Q: What does r2SCAN+rVV10 give for yellow-phase CsSnI3 (Pnma)?
A: The mass density is 4.84 g/cm^3, the formation energy with respect to competing phases is -22 meV per atom and the cohesive energy is 2.79 eV atom⁻¹.

Q: What does r2SCAN give for K₅BiMoO₄ (P1̄, No. 2)?
A: The mass density is 3.22 g/cm^3, the formation energy with respect to competing phases is 13 meV per atom and the cohesive energy is 3.76 eV atom⁻¹.

Task: estimate the r2SCAN result for BaNiP₂ (P2₁/c, No. 14).
Answer: mass density 4.86 g/cm^3, formation energy with respect to competing phases 123 meV per atom, cohesive energy 4.18 eV atom⁻¹ and electronic DOS g(E_F) 0.02 per eV per atom

Task: estimate the r2SCAN+rVV10 result for KCaBr3 (Cmcm).
Answer: mass density 3.37 g/cm^3, formation energy with respect to competing phases -20 meV per atom and cohesive energy 3.72 eV atom⁻¹